formula	symmetry	method	λ (r2SCAN, electron doping of 0.05 e/atom)	ω_log (r2SCAN, electron doping of 0.05 e/atom) [meV]	anisotropic Tc at a doping of 0.05 electrons per atom (r2SCAN) [K]	r2SCAN superconducting transition temperature at a doping of 0.05 electrons per atom [K]
H2Hg2NbS4Ta	P-6m2, #187	r²SCAN	1.07	16.8	15.8	14.2
As	Cmce	r²SCAN	0.55	12.8	2.5	2.3